formula	space group	theory	result
Ca(OH)Br	C2/m	r2SCAN+rVV10 shifted to the HSE06 gap	index of refraction at 589 nm for light polarized 17° from the c-axis 1.75; RI at 589 nm (vibration direction 35° from a) 1.77; index of refraction for b-polarized light (589 nm) 1.77
ZrCu3Si2	C2/m	r²SCAN	Zr 4d partial density of states at the Fermi level per eV per Zr atom 0.64; Cu 3d partial density of states at the Fermi level per eV per Cu atom 0.077; Si 3p partial density of states at the Fermi level per eV per Si atom 0.21